First-principles data

PET-MAD-S 1.6 (machine-learned potential) run on RbCsPtC2 in P3m1, no. 156 finished: cell volume per atom = 27.4 Å³ per atom
PET-OMAD-S (machine-learned potential) run on TiWVC3 in P3m1, no. 156, +0.5% biaxial strain parallel to (10-10) finished: cell volume per atom = 9.7 Å³ per atom
r2SCAN+D3(BJ)-ATM run on Al4GeHfO10 in Amm2, no. 38 finished: cell volume per atom = 10.4 Å³ per atom
HSE run on LuO3 in Cmcm, no. 63, -2% biaxial strain parallel to (001) finished: cell volume per atom = 11.3 Å³ per atom